formula & symmetry & method & result \\
\hline
orthorhombic ScZn3 & Pnma & DFT (r2SCAN) & unscreened plasma frequency 3.90 eV; root-mean-square Fermi velocity 4.75 ×10⁵ m/s; λ × ρ_0 16.4 ×10⁻¹⁶ Ω m²; minimum plasma energy ħω_p 3.10 eV; maximum Drude plasma frequency 4.54 eV; best-axis ρλ 12.3 ×10⁻¹⁶ Ω m² \\
cubic CrMnRhZn & F-43m & DFT (r2SCAN) & unscreened plasma frequency 4.68 eV; root-mean-square Fermi velocity 5.77 ×10⁵ m/s; λ × ρ_0 13.3 ×10⁻¹⁶ Ω m²; current spin polarization 54 % \\
tetragonal AlGaSr4 & P4/mmm & DFT (r2SCAN) & unscreened plasma frequency 3.22 eV; root-mean-square Fermi velocity 5.82 ×10⁵ m/s; λ × ρ_0 29.9 ×10⁻¹⁶ Ω m²; minimum plasma energy ħω_p 1.66 eV; maximum Drude plasma frequency 3.77 eV; best-axis ρλ 22.7 ×10⁻¹⁶ Ω m² \\
Cu3Au2Si & Cm & DFT (r2SCAN) & unscreened plasma frequency 6.49 eV; root-mean-square Fermi velocity 9.01 ×10⁵ m/s; λ × ρ_0 11.0 ×10⁻¹⁶ Ω m²; minimum plasma energy ħω_p 5.85 eV; maximum Drude plasma frequency 7.11 eV; best-axis ρλ 9.53 ×10⁻¹⁶ Ω m² \\
orthorhombic C2MoU & Pnma & DFT (r2SCAN) & unscreened plasma frequency 1.84 eV; root-mean-square Fermi velocity 1.64 ×10⁵ m/s; λ × ρ_0 25.4 ×10⁻¹⁶ Ω m²; minimum plasma energy ħω_p 1.28 eV; maximum Drude plasma frequency 2.22 eV; best-axis ρλ 17.2 ×10⁻¹⁶ Ω m² \\
orthorhombic CaGa4Mn & Pmma & DFT (r2SCAN) & unscreened plasma frequency 2.84 eV; root-mean-square Fermi velocity 3.71 ×10⁵ m/s; λ × ρ_0 24.7 ×10⁻¹⁶ Ω m²; minimum plasma energy ħω_p 2.49 eV; maximum Drude plasma frequency 3.04 eV; best-axis ρλ 21.6 ×10⁻¹⁶ Ω m² \\
triclinic Ca7Mn8O21Sr & P1 & r2SCAN+U & unscreened plasma frequency 1.56 eV; root-mean-square Fermi velocity 3.32 ×10⁵ m/s; λ × ρ_0 72.8 ×10⁻¹⁶ Ω m²; minimum plasma energy ħω_p 0.94 eV; maximum Drude plasma frequency 2.30 eV; best-axis ρλ 36.3 ×10⁻¹⁶ Ω m² \\
hexagonal FeNi3 & P-6m2 & DFT (r2SCAN) & unscreened plasma frequency 6.64 eV; root-mean-square Fermi velocity 5.03 ×10⁵ m/s; λ × ρ_0 6.99 ×10⁻¹⁶ Ω m²; minimum plasma energy ħω_p 5.75 eV; maximum Drude plasma frequency 7.04 eV; best-axis ρλ 5.66 ×10⁻¹⁶ Ω m² \\
Ba2SrYO4 & P2/m & DFT (r2SCAN) & unscreened plasma frequency 3.56 eV; root-mean-square Fermi velocity 6.18 ×10⁵ m/s; λ × ρ_0 24.7 ×10⁻¹⁶ Ω m²; minimum plasma energy ħω_p 2.61 eV; maximum Drude plasma frequency 4.12 eV; best-axis ρλ 19.1 ×10⁻¹⁶ Ω m² \\
monoclinic Bi8CoPt3 & P2/m & r2SCAN+rVV10 & unscreened plasma frequency 3.82 eV; root-mean-square Fermi velocity 6.64 ×10⁵ m/s; λ × ρ_0 24.1 ×10⁻¹⁶ Ω m²; minimum plasma energy ħω_p 3.24 eV; maximum Drude plasma frequency 4.42 eV; best-axis ρλ 17.9 ×10⁻¹⁶ Ω m² \\
Nb6Zn6N & Fd-3m & DFT (r2SCAN) & unscreened plasma frequency 2.28 eV; root-mean-square Fermi velocity 2.98 ×10⁵ m/s; λ × ρ_0 29.0 ×10⁻¹⁶ Ω m² \\
monoclinic Ag5SbTe6 & C2/m & r2SCAN+rVV10 & unscreened plasma frequency 4.11 eV; root-mean-square Fermi velocity 5.88 ×10⁵ m/s; λ × ρ_0 18.1 ×10⁻¹⁶ Ω m²; minimum plasma energy ħω_p 3.89 eV; maximum Drude plasma frequency 4.36 eV; best-axis ρλ 16.4 ×10⁻¹⁶ Ω m² \\
rhombohedral Ir2RhZr4 & R-3m & DFT (r2SCAN) & unscreened plasma frequency 4.57 eV; root-mean-square Fermi velocity 4.83 ×10⁵ m/s; λ × ρ_0 12.4 ×10⁻¹⁶ Ω m²; minimum plasma energy ħω_p 4.47 eV; maximum Drude plasma frequency 4.77 eV; best-axis ρλ 11.0 ×10⁻¹⁶ Ω m² \\
Sc4Ru3Ag & P4/mmm & DFT (r2SCAN) & unscreened plasma frequency 4.51 eV; root-mean-square Fermi velocity 5.57 ×10⁵ m/s; λ × ρ_0 14.6 ×10⁻¹⁶ Ω m²; minimum plasma energy ħω_p 4.35 eV; maximum Drude plasma frequency 4.81 eV; best-axis ρλ 14.3 ×10⁻¹⁶ Ω m² \\
hexagonal Ag4Ge2Sc3 & P-62m & DFT (r2SCAN) & unscreened plasma frequency 3.75 eV; root-mean-square Fermi velocity 5.21 ×10⁵ m/s; λ × ρ_0 18.8 ×10⁻¹⁶ Ω m²; minimum plasma energy ħω_p 3.30 eV; maximum Drude plasma frequency 4.52 eV; best-axis ρλ 11.8 ×10⁻¹⁶ Ω m² \\
orthorhombic Al4CoSc & Cmcm & DFT (r2SCAN) & unscreened plasma frequency 4.23 eV; root-mean-square Fermi velocity 5.49 ×10⁵ m/s; λ × ρ_0 15.9 ×10⁻¹⁶ Ω m²; minimum plasma energy ħω_p 2.69 eV; maximum Drude plasma frequency 5.15 eV; best-axis ρλ 10.5 ×10⁻¹⁶ Ω m² \\
orthorhombic AsCoSn & Pmn21 & DFT (r2SCAN) & unscreened plasma frequency 3.29 eV; root-mean-square Fermi velocity 3.59 ×10⁵ m/s; λ × ρ_0 17.4 ×10⁻¹⁶ Ω m²; minimum plasma energy ħω_p 3.15 eV; maximum Drude plasma frequency 3.39 eV; best-axis ρλ 16.1 ×10⁻¹⁶ Ω m² \\
Zr4In2BN & P-3m1 & DFT (r2SCAN) & unscreened plasma frequency 3.27 eV; root-mean-square Fermi velocity 4.48 ×10⁵ m/s; λ × ρ_0 21.3 ×10⁻¹⁶ Ω m²; minimum plasma energy ħω_p 1.92 eV; maximum Drude plasma frequency 3.77 eV; best-axis ρλ 16.5 ×10⁻¹⁶ Ω m² \\
cubic Fe3Sn & Pm-3m & DFT (r2SCAN) & unscreened plasma frequency 5.85 eV; root-mean-square Fermi velocity 6.79 ×10⁵ m/s; λ × ρ_0 11.5 ×10⁻¹⁶ Ω m²; current spin polarization 79 % \\
MnFeRu2 & P4/mmm & DFT (r2SCAN) & unscreened plasma frequency 3.68 eV; root-mean-square Fermi velocity 3.13 ×10⁵ m/s; λ × ρ_0 12.6 ×10⁻¹⁶ Ω m²; minimum plasma energy ħω_p 3.50 eV; maximum Drude plasma frequency 4.00 eV; best-axis ρλ 10.8 ×10⁻¹⁶ Ω m² \\
triclinic Au4InSi & P-1 & DFT (r2SCAN) & unscreened plasma frequency 4.64 eV; root-mean-square Fermi velocity 7.82 ×10⁵ m/s; λ × ρ_0 19.2 ×10⁻¹⁶ Ω m²; minimum plasma energy ħω_p 3.84 eV; maximum Drude plasma frequency 5.22 eV; best-axis ρλ 15.6 ×10⁻¹⁶ Ω m² \\
tetragonal GeLa2Rh3Si4 & P-4m2 & DFT (r2SCAN) & unscreened plasma frequency 4.05 eV; root-mean-square Fermi velocity 5.02 ×10⁵ m/s; λ × ρ_0 16.1 ×10⁻¹⁶ Ω m²; minimum plasma energy ħω_p 1.79 eV; maximum Drude plasma frequency 4.80 eV; best-axis ρλ 11.8 ×10⁻¹⁶ Ω m² \\
Y5Si2Se2 & Cmce & DFT (r2SCAN) & unscreened plasma frequency 2.11 eV; root-mean-square Fermi velocity 2.54 ×10⁵ m/s; λ × ρ_0 30.4 ×10⁻¹⁶ Ω m²; minimum plasma energy ħω_p 1.83 eV; maximum Drude plasma frequency 2.35 eV; best-axis ρλ 25.2 ×10⁻¹⁶ Ω m² \\
orthorhombic AlAu8Ti2 & Immm & DFT (r2SCAN) & unscreened plasma frequency 3.51 eV; root-mean-square Fermi velocity 4.11 ×10⁵ m/s; λ × ρ_0 17.6 ×10⁻¹⁶ Ω m²; minimum plasma energy ħω_p 2.20 eV; maximum Drude plasma frequency 4.32 eV; best-axis ρλ 11.8 ×10⁻¹⁶ Ω m² \\
monoclinic C5Ti5V & C2/m & DFT (r2SCAN) & unscreened plasma frequency 3.21 eV; root-mean-square Fermi velocity 3.40 ×10⁵ m/s; λ × ρ_0 17.3 ×10⁻¹⁶ Ω m²; minimum plasma energy ħω_p 3.18 eV; maximum Drude plasma frequency 3.26 eV; best-axis ρλ 16.7 ×10⁻¹⁶ Ω m² \\
orthorhombic AuGa2Gd2Mg3Y & Amm2 & DFT (r2SCAN) & unscreened plasma frequency 2.50 eV; root-mean-square Fermi velocity 3.83 ×10⁵ m/s; λ × ρ_0 35.6 ×10⁻¹⁶ Ω m²; minimum plasma energy ħω_p 1.48 eV; maximum Drude plasma frequency 3.68 eV; best-axis ρλ 17.6 ×10⁻¹⁶ Ω m² \\
monoclinic PdSn3Sr2 & Cm & DFT (r2SCAN) & unscreened plasma frequency 2.65 eV; root-mean-square Fermi velocity 5.30 ×10⁵ m/s; λ × ρ_0 38.9 ×10⁻¹⁶ Ω m²; minimum plasma energy ħω_p 2.14 eV; maximum Drude plasma frequency 3.11 eV; best-axis ρλ 28.5 ×10⁻¹⁶ Ω m² \\
monoclinic AuLa6Te5 & C2/m & r2SCAN+rVV10 & unscreened plasma frequency 1.91 eV; root-mean-square Fermi velocity 2.89 ×10⁵ m/s; λ × ρ_0 42.6 ×10⁻¹⁶ Ω m²; minimum plasma energy ħω_p 1.79 eV; maximum Drude plasma frequency 2.01 eV; best-axis ρλ 37.5 ×10⁻¹⁶ Ω m² \\
rhombohedral FePd3 & R-3m & DFT (r2SCAN) & unscreened plasma frequency 6.14 eV; root-mean-square Fermi velocity 5.43 ×10⁵ m/s; λ × ρ_0 8.49 ×10⁻¹⁶ Ω m²; minimum plasma energy ħω_p 4.91 eV; maximum Drude plasma frequency 6.67 eV; best-axis ρλ 7.17 ×10⁻¹⁶ Ω m² \\
tetragonal CuLa6Pd & I4/mmm & DFT (r2SCAN) & unscreened plasma frequency 2.81 eV; root-mean-square Fermi velocity 2.94 ×10⁵ m/s; λ × ρ_0 20.4 ×10⁻¹⁶ Ω m²; minimum plasma energy ħω_p 1.42 eV; maximum Drude plasma frequency 3.29 eV; best-axis ρλ 15.3 ×10⁻¹⁶ Ω m² \\
AgCu3Se3 & R-3 & DFT (r2SCAN) & unscreened plasma frequency 3.12 eV; root-mean-square Fermi velocity 3.37 ×10⁵ m/s; λ × ρ_0 18.7 ×10⁻¹⁶ Ω m²; minimum plasma energy ħω_p 2.34 eV; maximum Drude plasma frequency 3.45 eV; best-axis ρλ 16.2 ×10⁻¹⁶ Ω m² \\
orthorhombic La4PdSn3 & Pmm2 & DFT (r2SCAN) & unscreened plasma frequency 2.08 eV; root-mean-square Fermi velocity 2.90 ×10⁵ m/s; λ × ρ_0 35.4 ×10⁻¹⁶ Ω m²; minimum plasma energy ħω_p 1.08 eV; maximum Drude plasma frequency 2.82 eV; best-axis ρλ 20.0 ×10⁻¹⁶ Ω m² \\